crystal  space group  system  functional  remark  result
fluorite calcium fluoride  -  Zn-for-Ca substitution  r²SCAN with HSE06 band edges  the host's gap may be too narrow; the carriers probably lie mostly on the host's atoms  (2-/0) charge transition level above the VBM 7.68 eV; (2-/0) charge transition level below the CBM 1.76 eV
gallium phosphide  F-43m, no. 216  extrinsic-type stacking fault on the (111) plane  LDA on r²SCAN geometries  not checked against measurements  fault energy per unit area 35.7 mJ/m²
low-density a-InGaZnO<sub>4</sub> (ρ = 5.53 g/cm³)  -  O atom (bonded to 1 In and 2 Ga at 1.84 to 2.18 Å), defect-free, quenched sample 8  LAK on r²SCAN geometries  such values missed their lab check; a learned potential made the glass  ¹⁷O quadrupolar coupling constant C_Q 5.71 MHz
niobium  Im-3m, no. 229  freestanding 0.47 nm thick membrane with (110) surface orientation, made, 2 atomic layers  PBEsol on rescaled r²SCAN geometries  -  density of states at the Fermi level 1.42 states/(eV atom)
gas-phase reaction Al(CH3CH(CH2)CH3)2(EtCp) → Al(CH3CH(CH2)CH3)2 + EtCp  -  -  r²SCAN+rVV10//PBE0-D3(BJ)  not checked against measurements  reaction enthalpy Δ<sub>r</sub>H at T = 298 K 317.4 kJ mol⁻¹
monoclinic ZrO2  P21/c  N on O's site, charge 0, spin 1/2, on the O site with 3 Zr at a mean 2.09 Å, about C1 symmetry, nucleus: O with 4 Zr at 2.16 to 2.27 Å, 2.99 Å from the atom with the most spin, mean of 2 alike  r²SCAN on HSE06 geometries  this charge is never the stable one  electric quadrupole interaction constant eQV_zz/h of O-17 -0.78 MHz; ∫(ρ↑ − ρ↓) dV over the atom's Voronoi cell 0.015 electrons
ion-pair production in the gas phase (e + Rh(CO)(PH<sub>3</sub>) → PH<sub>3</sub>⁺ + Rh(CO)⁻ + e)  -  -  CCSD(T)//ωB97X-D3(BJ)  not checked against measurements  thermodynamic energy threshold E<sub>thr</sub> at 0 K 9.81 eV
silicon carbide  P6<sub>3</sub>mc, no. 186  B_C at a 30° C-core Shockley partial on the (0001) basal plane, 4H polytype, Burgers vector 1/3⟨1-100⟩, line along ⟨11-20⟩, glide plane (0001), core structure: glide set, with its core atoms paired along the line, one defect per 12.3 Å of line  r2SCAN meta-GGA  -  B nearest-neighbour distance at the dislocation core (q = -1) 1.79 angstrom; Löwdin atomic charge of B at the dislocation core (defect charge state -1) -0.78 e; separation between the most favourable binding site and the centre of the dislocation core in charge state -1 0.5 angstrom; Voronoi excess volume, before segregation, of its most favourable core site at charge -1 -4.3 %
CaCu2P2  I4/mmm  r2SCAN structure  HSE06 + Boltzmann transport with a constant relaxation time  the same calculation in r2SCAN missed its lab check on Hall coefficients for a constant mean free path; the mean Hall coefficient's sign depends on the scattering that is assumed  ordinary Hall coefficient for B ∥ a and ω<sub>cτ</sub> ≪ 1 at 295 K (R<sub>H</sub> < 0 for electrons) 26.8 ×10⁻¹⁰ m³/C; low-field ordinary Hall coefficient R<sub>H</sub> at 295 K for B ∥ c -11.3 ×10⁻¹⁰ m³/C; ordinary Hall coefficient R<sub>0</sub> in the weak-field limit at 295 K, averaged over directions (negative for electron-like carriers) 14.1 ×10⁻¹⁰ m³/C
bare β-Si3N4(0001)  -  surface N atom (bonded to 2 Si, and to Si of the adsorbate; 0.2 Å below the adsorbate-free surface's top heavy atom) beside reacted SiH4 (split into SiH3 (on N and Si) and H (on Si)), coverage 0.67 per nm²  r²SCAN ΔSCF on r²SCAN+rVV10 geometries  its lab check passed, but had no case like this; the surface is metastable, as it has a lower form; other products may be lower  N 1s XPS peak position on a binding-energy scale zeroed at the adsorbate-free surface's vacuum level and calibrated with one measured line 403.61 eV; N 1s BE shift from the substrate signal 0.97 eV; initial-state contribution to the substrate-referenced nitrogen 1s binding-energy shift 0.83 eV; relaxation contribution to the N 1s chemical shift with respect to the substrate peak 0.14 eV
bixbyite In2O3  Ia-3  Ca on In's site, C2-symmetric In site, charge -1, no free-carrier scattering, 1e20 defects/cm³  HSE06 (partly with r²SCAN force constants) + T-matrix and Boltzmann transport  the same calculation in r2SCAN missed its lab check on dopants that give free carriers; the defect's scattering is probably a little low  mode-averaged phonon-defect scattering rate at ν = 0.5 THz 0.0095 ns⁻¹; mode-averaged phonon-defect scattering rate at ν = 1 THz 0.14 ns⁻¹; mode-averaged phonon-defect scattering rate at ν = 1.5 THz 0.62 ns⁻¹; mode-averaged phonon-defect scattering rate at ν = 2 THz 1.9 ns⁻¹; mode-averaged phonon-defect scattering rate at ν = 3 THz 7.6 ns⁻¹; mode-averaged phonon-defect scattering rate at ν = 4 THz 31 ns⁻¹
amorphous mixed oxide of indium, gallium and zinc in the atomic proportions 5:1:3  -  In atom (neighbours O at 2.03, 2.10, 2.25 and 2.26 Å; H at 1.85 Å; nearest metal Zn at 3.10 Å; 1.85 Å from the defect) at an O vacancy holding one H (charge +1; as H on metal; the missing O was bonded to 3 In and 1 Zn; nearest metals In at 1.9 Å, In at 2.5 Å, In at 2.5 Å, Zn at 2.6 Å and In at 3.3 Å)  HSE06 on r²SCAN geometries  such values missed their lab check, which had only other elements; a learned potential made the glass; includes a lasting rearrangement of the glass  QCC C_Q for In-115 -289 MHz; quadrupolar asymmetry parameter η<sub>Q</sub> 0.46
reaction MoHCp(CO)2* → MoH(CO)2* + (Cp)* on Mo(110)  -  -  optB88-vdW//rev-vdW-DF2  the same calculation in rev-vdW-DF2 missed its lab check; a lower path, on which other bonds change too, may exist; DFT didn't follow the whole path  E<sub>TS</sub> − E<sub>IS</sub>, with the adsorbed reactant as initial state 2.01 eV
BN  F-43m  perfect screw dislocation, Burgers vector 1/2⟨110⟩, line along ⟨110⟩, lowest core structure found, dipole array with cores 13 Å apart  r2SCAN meta-GGA  not checked against measurements  minimum boron-nitrogen bond length at the dislocation core 1.35 angstrom; max. B-N bond length (dislocation core) 1.72 angstrom
hydroxylated (0001) surface of α-Al<sub>2</sub>O<sub>3</sub> with a bridging OH density of 15.3 nm⁻²  -  reaction O-H* + SiMe3(OMe) → O-SiMe3* + MeOH (first ligand exchange), 1.37 nm² cell  r²SCAN+rVV10  this method missed its lab check on barriers  forward reaction barrier from the adsorbed state 1.60 eV; apparent barrier referenced to separated reactants 0.88 eV; backward barrier from an intermediate 0.18 eV; overall kinetic barrier for reaction and desorption (largest cumulative climb between any state and a later one) 2.31 eV
gas-phase protolysis Pt(MeCp)(CH3)3 + CH3OH → Pt(CH3O)(CH3)3 + MeCpH  -  MeCpH: 1-methylcyclopentadiene  r²SCAN-D4//ωB97X-D3(BJ)  the same calculation in ωB97M-V missed its lab check on transition metals' reaction enthalpies  enthalpy change of the reaction at 298 K 127.8 kJ mol⁻¹
amorphous SiO<sub>2</sub> with 4.1 OH per 100 Å² of surface  -  reaction [C5H9O2]* + MoO2Cl2 → Cl* + [C5H9O2]MoO2Cl at a full inhibitor layer of pivalic acid (bound by tBuCOOH + OH* → C5H9O2* + H2O; 2.8 per nm²), 1.45 nm² cell  ωB97M-V//r²SCAN+rVV10  not checked against measurements; one patch of a glass that a learned potential made; the slab has a lower form  transition-state energy referenced to the reactants at infinite separation 1.07 eV; transition-state energy relative to the adsorbed state 1.77 eV; E(separated products) − E(separated reactants) 1.52 eV
ScRu<sub>3</sub>C  Pm-3m, no. 221  -  DFT (PBEsol)  not checked against measurements  ballistic-limit conductance per cross-sectional area, current crossing the (001) plane 0.657 ×10¹⁵ S/m²; ballistic-limit conductance per cross-sectional area, current crossing the (110) plane 0.594 ×10¹⁵ S/m²; ballistic-limit conductance per cross-sectional area, current crossing the (111) plane 0.604 ×10¹⁵ S/m²; ballistic conductance per area, mean over all planes 0.616 ×10¹⁵ S/m²
dissociative electron attachment to gas-phase AsHI yielding AsI⁻ + H  -  -  B2GP-PLYP-D3(BJ)//ωB97X-D3(BJ)  not checked against measurements  thermodynamic energy threshold E<sub>thr</sub> at 0 K 1.22 eV
P at the Σ9 (221)[1-10] symmetric tilt grain boundary in fcc Cu  -  most stable interstitial site, one solute atom per 0.77 nm²  r2SCAN meta-GGA  this method missed its lab check  E<sub>seg</sub> relative to a substitutional site in bulk Cu (negative if bound) -0.23 eV
gallium and tantalum co-doped ZrO<sub>2</sub>, monoclinic P21/c polymorph, 3.12% and 3.12% of cation sites respectively  -  stress-free, one quasi-random Zr30GaTaO64 cell  r²SCAN+rVV10  -  Bader charge of Ga (average) 2.02 e; Bader charge of Zr (average) 2.68 e; Bader charge of Ta (average) 3.03 e; Bader charge of O (average) -1.34 e
clean AlN(000-1)-2×2 with Al adatoms  -  reaction H2O(g) → OH* + H* (dissociative adsorption; OH goes to the Al adatom and H to the N rest atom) at an adatom and the nearest rest atom (bare Al and bare N), 1.00 nm² cell  RPBE//r²SCAN+rVV10  not checked against measurements  ΔE<sub>ads</sub> before reaction (negative if bound) -1.01 eV; product energy referenced to the separated reactants -3.33 eV
wurtzite GaN  P63mc  Si on N's site, net spin 2 μB at charge +1 and 1 μB at charge 0  HISS  one charge is never the lowest (negative U); the same atoms are lower as another defect  offset ΔQ of the potential energy curve minima for charge states +1 and 0 1.60 amu^½ Å; largest atomic displacement between the +1 and 0 charge states 0.09 angstrom
gas-phase ion-pair formation e⁻ + PH2(SMe) → PH2⁺ + SMe⁻ + e⁻  -  -  PBE0-D3(BJ)//ωB97X-D3(BJ)  not checked against measurements  thermodynamic energy threshold E<sub>thr</sub> at 0 K 10.99 eV